monoclinic HfO2, Si_{Hf}-Ti_{Hf} pair, charge -1, spin 1/2, about C1 symmetry, nucleus: Hf with 7 O at 2.05 to 2.25 Å, 3.33 Å from the atom with the most spin; DFT-HSE06 (remark: hardly checked against measurements for such a metal; the isotropic part lacks core polarization); isotropic component of the ¹⁷⁷Hf hyperfine tensor 10.7 MHz; axial part (A∥ − A_iso)/2 of the ¹⁷⁷Hf hyperfine tensor -0.27 MHz
ordered Hf0.5Zr0.5O2 (space group Pc, #7), W_{Hf}-V_{O} pair, polar orthorhombic phase, Hf and Zr in alternate (001) planes, charge -1, spin 1/2, on the O site with 1 Hf and 2 Zr at a mean 2.11 Å, about C1 symmetry, nucleus: Hf with 7 O at 2.04 to 2.25 Å, 3.43 Å from the atom with the most spin; DFT-HSE06 (remark: hardly checked against measurements for such a metal; this charge is never the stable one; the ground state is unsure; the isotropic part lacks core polarization); isotropic component of the ¹⁷⁷Hf hyperfine tensor 17.3 MHz; axial part (A∥ − A_iso)/2 of the ¹⁷⁷Hf hyperfine tensor 0.42 MHz
zircon-type HfSiO4, Al_{Si}-N_{O} pair, charge +1, spin 1/2, about C1 symmetry, nucleus: Hf with 8 O at 2.04 to 2.42 Å, 3.32 Å from the atom with the most spin; DFT-HSE06 (remark: this charge is never the stable one; the isotropic part lacks core polarization); isotropic component of the ¹⁷⁷Hf hyperfine tensor 7.59 MHz; axial part (A∥ − A_iso)/2 of the ¹⁷⁷Hf hyperfine tensor 1.13 MHz